DFT results

formula & space group & method & imaginary part of the interband dielectric function at 0.5 eV & imaginary part of the interband dielectric function at 0.75 eV & imaginary part of the interband dielectric function at 1 eV & imaginary part of the interband dielectric function at 1.25 eV & imaginary part of the interband dielectric function at 1.5 eV & imaginary part of the interband dielectric function at 2 eV \\
\hline
ZnRhMg$_6$ & I4/mmm & r2SCAN meta-GGA & 71 & 51 & 39 & 31 & 31 & 23 \\
In$_2$Y$_5$Si & Pbam & r2SCAN meta-GGA & 47 & 41 & 35 & 30 & 24 & 15 \\